DFT results

According to DFT-PBEsol, the (010) surface plane of Al6P4SbAs (#8) (thickness t = 17.9 Å) has an IP of 5.1 eV.
At the PBEsol+D3(BJ) level, the (100) surface plane of PbMgO2 (#129) (thickness t = 9.6 Å) shows an IP of 4.9 eV.
At the DFT-HSE06 level, an ultrathin sheet of ordered Hf0.5Zr0.5Se2 (#12) (1 ML) shows an IP of 6.0 eV.
According to DFT (LDA), the (100) surface of Ge4Si (C2/m) (5.7 Å film, hydrogen-capped) has an IP of 4.8 eV.
According to revPBE, the (11-20) surface plane of CuPt-ordered GaP0.5As0.5 (#160) (thickness t = 4.0 Å) has an IP of 5.4 eV.
At the DFT-PBEsol level, an ultrathin sheet of MoWTeSe3 (remark: doubtful) shows an IP of 5.1 eV.
At the DFT-PBEsol level, the (110) surface plane of ordered Hf0.5Zr0.5O2 (#88) (thickness t = 7.1 Å) shows an IP of 5.8 eV.
At the HSE06@PBE level, the (11-20) surface plane of Pb2K2PSb (#156) (thickness t = 8.9 Å) shows an IP of 3.8 eV.
According to rev-vdW-DF2, an ultrathin sheet of GeSb2Se4 (remark: doubtful) has an IP of 5.0 eV.
According to DFT-PBEsol, the (111) surface plane of fluorite CdF2 (#225) (thickness t = 6.2 Å) has an IP of 8.2 eV. Experimentally, CdF2 (Fm-3m) has an ionisation energy of 11.7 eV (photoemission threshold, Ar-sputtered and annealed surface, UPS).
At the HSE06@PBE level, an ultrathin sheet of PtSnS4 (#12) (2-layer stack) shows an IP of 6.6 eV.
According to DFT (LDA), the (010) surface plane of InAl5P3As3 (#8) (thickness t = 6.0 Å) has an IP of 5.5 eV.
According to PBE+D3(BJ), a (001) film of MgO (about 8 Å thick) has an IP of 5.3 eV.
At the DFT-r2SCAN level, the (100) surface plane of Sr2Cs5Sb3 (#139) (thickness t = 11.7 Å) shows an IP of 2.0 eV.
At the DFT-PBEsol level, the (110) surface of alpha-CsCl (Pm-3m) (11.5 Å film) shows an IP of 5.4 eV. When CsCl (Pm-3m) is measured, the ionisation energy is 7.71 eV (photoelectric threshold).
At the r2SCAN+D3(BJ) level, the (110) surface plane of zinc-blende SnC (9.0 Å thick hydrogen-passivated film) shows an IP of 4.7 eV.
At the DFT (LDA) level, an ultrathin sheet of ordered AlSe0.5S0.5 shows an IP of 6.0 eV.
According to HSE06@PBE, the (100) surface plane of ordered ZnS0.6Te0.4 (#5) (thickness t = 17.8 Å) has an IP of 6.0 eV.
According to DFT-r2SCAN, the (110) surface plane of NaCl-type NaI (thickness t = 6.8 Å) has an IP of 5.7 eV. In experiments on NaI (Fm-3m), the ionisation energy is 7.3 eV (photoemission threshold).
At the DFT-PBEsol level, an ultrathin sheet of GaSe shows an IP of 5.9 eV.
At the DFT-PBEsol level, the (11-20) surface plane of CdSnSeTe (#160) (thickness t = 6.4 Å) shows an IP of 4.9 eV.
According to DFT-r2SCAN, the (110) surface plane of zircon-type VLuO4 (thickness t = 5.0 Å) has an IP of 7.9 eV.
According to HSE03, a sheet of As2Se3 (C2/m) (3 layers) (remark: doubtful: the step to a band edge, which was taken from another method's bands, may not hold here) has an IP of 5.4 eV.
According to DFT-r2SCAN, the (110) surface of zinc-blende InP (F-43m) (10.4 Å film) has an IP of 5.4 eV. Experimentally, it has an ionisation energy of 5.69 eV ((110) face, photothreshold).
According to DFT-PBEsol, a slab cut parallel to the (11-20) plane of ordered GaP0.5Sb0.5 (~8 Å thick, outermost Sb replaced by Bi) has an IP of 4.6 eV.
At the PBE+D3(BJ) level, an ultrathin sheet of BiSbSe2Te (#12) (2-layer stack) shows an IP of 5.3 eV.
According to DFT-PBE, an ultrathin sheet of Ga3Al5Te4Se4 (remark: doubtful) has an IP of 5.1 eV.
At the DFT-HSE06 level, a slab cut parallel to the (100) plane of ZnNaSb (~11 Å thick, outermost Na replaced by Li) shows an IP of 4.5 eV.
According to DFT (LDA), the (11-20) surface plane of HgPbS2 (#160) (thickness t = 8.2 Å) has an IP of 5.4 eV.
At the DFT-PBEsol level, a slab cut parallel to the (111) plane of Na2S (~11 Å thick, outermost Na replaced by Li) shows an IP of 5.2 eV.
At the PBE+D3(BJ) level, an ultrathin sheet of Sb2STe2 (#12) (2-layer stack) shows an IP of 4.8 eV.
At the DFT-PBEsol level, the (110) surface plane of thortveitite-type Mg2As2O7 (thickness t = 15.3 Å) shows an IP of 7.6 eV.